Boltzmann equation in r2SCAN+U gives SrV4O9 (P4/n) a share of the lattice thermal conductivity that is tunnelling between modes at 600 K by the Boltzmann equation in r2SCAN+U of 16.87 % and a mean width of the phonons, as a share of their frequency, at 600 K by the Boltzmann equation in r2SCAN+U of 2.90 %. Boltzmann equation in r2SCAN+U gives Ca(VO)₂(PO₄)₂ (Fdd2) a share of the lattice thermal conductivity that is tunnelling between modes at 600 K by the Boltzmann equation in r2SCAN+U of 39.05 % and a mean width of the phonons, as a share of their frequency, at 600 K by the Boltzmann equation in r2SCAN+U of 4.80 %. Boltzmann equation in r2SCAN+U predicts that holmium orthoferrite (HoFeO₃) has a share of the lattice thermal conductivity that is tunnelling between modes at 600 K by the Boltzmann equation in r2SCAN+U of 23.53 % and a mean width of the phonons, as a share of their frequency, at 600 K by the Boltzmann equation in r2SCAN+U of 5.55 %. Boltzmann equation in r2SCAN+U gives CrTi₂O₅ (P1̄) a share of the lattice thermal conductivity that is tunnelling between modes at 600 K by the Boltzmann equation in r2SCAN+U of 12.66 % and a mean width of the phonons, as a share of their frequency, at 600 K by the Boltzmann equation in r2SCAN+U of 2.60 %. Boltzmann equation in r2SCAN+U gives MgAlCrO₄ spinel (Imma) a share of the lattice thermal conductivity that is tunnelling between modes at 600 K by the Boltzmann equation in r2SCAN+U of 4.35 % and a mean width of the phonons, as a share of their frequency, at 600 K by the Boltzmann equation in r2SCAN+U of 1.39 %.